Computed values

1. SiH₄ adsorbed on the PF₃-precovered Si-terminated Mo₃Si(110) surface (3.7 PF₃/nm²), 1.35 nm² of surface per periodic cell: rev-vdW-DF2 (remark: the layer rearranges into a higher form than its reference, and a lower one may exist) net Bader charge on the adsorbate -0.26 e, work function change on adsorption -0.13 eV, highest harmonic wavenumber of the adsorbate 2148 cm-1
2. Ti(OiPr)4 adsorbed on hydroxylated β-Ga2O3(010), with 5.8 terminal OH and 5.8 bridging OH per nm², non-dissociative adsorption, θ = 0.49 nm⁻²: r2SCAN+rVV10 net Bader charge on the adsorbate 0.03 e, vacuum level shift on adsorption -0.34 eV
3. Hf(cyclo[CCHCHCHCH])(CH3)2Cp adsorbed on Hf/N-terminated HfN(100): rev-vdW-DF2 net Bader charge on the adsorbate -1.26 e, work function change on adsorption (one adsorbate per 1.54 nm²) 0.24 eV, highest harmonic wavenumber of the adsorbate 3157 cm-1
4. Rh(CH2CHCH2)(CO)2 adsorbed on Si-terminated MnP-type RhSi(011) (axes b < a < c) precovered with 3.8 CH2CHCH2 per nm², 1.58 nm² of surface per periodic cell: rev-vdW-DF2 (remark: the layer has a lower arrangement that the search missed) net Bader charge on the adsorbate -1.32 e, work function change on adsorption 0.17 eV, highest harmonic wavenumber of the adsorbate 3154 cm-1
5. Rh(EtCp)(chd) adsorbed on Rh(111) precovered with 1.3 (EtCp) per nm², 1.57 nm² cell, chd: 1,3-cyclohexadiene: rev-vdW-DF2 net Bader charge on the adsorbate 0.04 e, work function change on adsorption -0.57 eV, highest harmonic wavenumber of the adsorbate 3142 cm-1
6. N* on Ru(0001) with 5.9 pre-adsorbed Cl* per nm², 1.02 nm² of surface per periodic cell: rev-vdW-DF2 net Bader charge on the adsorbate -0.83 e, work function change on adsorption 0.14 eV, highest harmonic wavenumber of the adsorbate 569 cm-1
7. cyclo[CH₂CH₂CHCHCH] adsorbed on the mixed Al/Cu termination of η2-CuAl(001), axes labelled b < c < a: rev-vdW-DF2 net Bader charge on the adsorbate -1.87 e, work function change on adsorption (one adsorbate per 1.23 nm²) 0.12 eV, highest harmonic wavenumber of the adsorbate 2960 cm-1
8. CH₃ on Al-terminated Al₃Ti(110) with 17.9 Ti atoms per nm² preadsorbed, 1.4 nm² of surface per periodic cell: rev-vdW-DF2 (remark: the program warned about an electronic state) net Bader charge on the adsorbate -0.70 e, work function change on adsorption -0.15 eV, highest harmonic wavenumber of the adsorbate 2867 cm-1
9. HI adsorbed on Si-terminated PtSi(011) (axes b < a < c) precovered with 6.3 I per nm², 1.58 nm² of surface per periodic cell: rev-vdW-DF2 (remark: the surface itself rearranges) net Bader charge on the adsorbate -0.03 e, work function change on adsorption 0.14 eV, highest harmonic wavenumber of the adsorbate 2035 cm-1
10. HCl* on PF₃-precovered Ni-terminated δ-Ni₂Si(100) (cell axes ordered b < a < c, 2.9 PF₃ per nm²), 1.05 nm² of surface per periodic cell: rev-vdW-DF2 net Bader charge on the adsorbate 0.07 e, work function change on adsorption -0.36 eV, highest harmonic wavenumber of the adsorbate 2729 cm-1
11. atomic H adsorbed on Si-terminated tetragonal WSi2(112) precovered with 16.9 F per nm², 1.24 nm² cell: rev-vdW-DF2 (remark: the surface itself rearranges; the layer rearranges into a lower form than its reference; the layer has a lower arrangement that the search missed; may include a further rebuilding of the surface) net Bader charge on the adsorbate -0.29 e, work function change on adsorption -0.11 eV, highest harmonic wavenumber of the adsorbate 1886 cm-1
12. Al(CH₃)₃_ad on the IrAl(110) facet terminated by both Al and Ir and already bearing CH₂CHCH₂ at a surface density of 2.9 nm⁻², 1.02 nm² of surface per periodic cell: rev-vdW-DF2 (remark: a bond is so stretched that an adsorbate may be little more than its pieces; an adsorbed state may be short-lived; it may split as it lands) net Bader charge on the adsorbate 0.34 e, work function change on adsorption 0.21 eV, highest harmonic wavenumber of the adsorbate 3024 cm-1
13. Co(CO)₄ adsorbate on the CoSi(100) slab with mixed Co–Si termination and a pre-existing I adlayer of 4.3 atoms/nm², 1.17 nm² of surface per periodic cell: rev-vdW-DF2 (remark: it may split as it lands) net Bader charge on the adsorbate -0.45 e, work function change on adsorption 0.17 eV, highest harmonic wavenumber of the adsorbate 2022 cm-1
14. HBr adsorbed at the a-Si₃N₄ surface with 4.3 nm⁻² F and 4.3 nm⁻² NH, non-dissociative adsorption, θ = 0.86 nm⁻²: r2SCAN+rVV10 (remark: one small patch, and a learned potential made the glass; the surface is metastable, as it has a lower form; at best metastable, as a reacted form is lower in r2SCAN+rVV10) net Bader charge on the adsorbate -0.07 e, vacuum level shift on adsorption 0.43 eV
15. BH2 adsorbed on Ir(111) precovered with 1.9 acac per nm², 1.61 nm² cell, acac: acetylacetonate: rev-vdW-DF2 net Bader charge on the adsorbate 0.10 e, work function change on adsorption -0.04 eV, highest harmonic wavenumber of the adsorbate 1804 cm-1
16. SiH₂I adsorbed on the Si-terminated (111) face of C54-type TiSi₂ after preadsorption of 15.4 F atoms per nm², 1.36 nm² of surface per periodic cell: rev-vdW-DF2 (remark: the surface itself rearranges; the layer rearranges into a lower form than its reference; an adsorbed state may be short-lived; the layer has a lower arrangement that the search missed; may include a further rebuilding of the surface) net Bader charge on the adsorbate 0.30 e, work function change on adsorption -0.30 eV, highest harmonic wavenumber of the adsorbate 2238 cm-1